First-principles data

| Formula | Space group | Case | measured | Functional | Remark | Surface formation energy [J/m²] |
|---|---|---|---|---|---|---|
| tetragonal Pd7In intermetallic | I4/mmm | (100) surface, 3.9 Å thick | - | MACE-MPA-0 (machine-learned potential) | - | 1.36 |
| rhombohedral Mg4Pt2Ag intermetallic | R-3m | (0001) surface, 14.2 Å thick | - | DFT (r2SCAN) | - | 0.98 |
| tetragonal Sc5Ni4Zn intermetallic | P4/mmm | (110) surface, 8.9 Å thick | - | MACE-MPA-0 (machine-learned potential) | - | 1.12 |
| TiSiNbGe3 | C2 | (100) surface, 4.3 Å film | - | DFT-PBEsol | - | 1.44 |
| monoclinic Fe4ZnGa intermetallic | C2/m | (110) surface, 3.5 Å thick | - | DFT (r2SCAN) | - | 2.45 |
| orthorhombic strontium palladium copper arsenide Sr2PdCuAs4 | Amm2 | (110) surface, 7.9 Å thick | - | DFT (r2SCAN) | - | 0.73 |
| tetragonal potassium manganese chloride | P4/mbm | (100) surface, 10.3 Å thick | - | PET-OMat-S (machine-learned potential) | not the ground state | 0.13 |
| CaCu2Al2 | P4/nmm | (100) surface, 4.1 Å film | - | AM05 | - | 1.31 |
| orthorhombic NbW4Mo intermetallic | Amm2 | (010) surface, 9.5 Å thick | - | DFT (r2SCAN) | - | 3.94 |
| Ga2AlBAs4 | R3m | (11-20) surface, 3.9 Å film | - | DFT-PBEsol | - | 0.50 |
| tetragonal Mg6AgAl intermetallic | I4/mmm | (100) surface, 4.5 Å thick | - | DFT-PBEsol | - | 0.81 |
| 4H-silver | - | (11-20) surface, 8.6 Å thick | Ag (Fm-3m): mean surface energy = 1.14 J/m² (crystal-vapour) | r2SCAN+D3(BJ) | - | 1.39 |
| tetragonal scandium molybdenum silicide Sc2MoSi2 | P4/mbm | (100) surface, 13.3 Å thick | - | r2SCAN+SOC | doubtful: it includes the strain energy of another functional's geometry | 2.34 |
| rhombohedral lanthanum phosphide La3P2 | R-3m | (11-20) surface, 8.3 Å thick | - | r2SCAN+SOC | doubtful: it includes the strain energy of another functional's geometry | 0.99 |
| trigonal cesium scandium cadmium bromide CsScCdBr6 | P312 | (11-20) surface, 10.5 Å thick | - | HISS | doubtful: it includes the strain energy of another functional's geometry | 0.15 |
| RhZn | Pm-3m | (110) surface, 10.5 Å film | - | PET-OMAD-S (machine-learned potential) | - | 1.86 |
| rhombohedral Y2PTe | R-3m | (11-20) surface, 4.1 Å thick | - | DFT (LDA) | doubtful: it includes the strain energy of another functional's geometry | 1.19 |
| BaPtAuBiSb | P21/m | (010) surface, 4.8 Å film | - | r2SCAN+D3(BJ)+SOC | doubtful: it includes the strain energy of another functional's geometry | 0.72 |
| cubic RuAl12 intermetallic | Im-3 | (001) surface, 11.2 Å thick | - | DFT (r2SCAN) | - | 1.20 |
| Cs2CuAuCl2Br4 | I4/mmm | (100) surface, 3.7 Å film | - | hybrid DFT (HSE06) | - | 0.10 |
| orthorhombic Sr2Pb intermetallic | Pnma | (001) surface, 20.2 Å thick | - | DFT (LDA) | doubtful: it includes the strain energy of another functional's geometry | 0.70 |
| MgYCuP2 | P3m1 | (11-20) surface, 16.0 Å film | - | rVV10 | doubtful: it includes the strain energy of another functional's geometry | 1.19 |
| CsCl-type LaAg | Pm-3m | (110) surface, 8.0 Å thick | - | MACE-MPA-0 (machine-learned potential) | - | 0.72 |
| tetragonal Ti5WCo4 intermetallic | P4/mmm | (110) surface, 4.3 Å thick | - | DFT-PBEsol | - | 2.19 |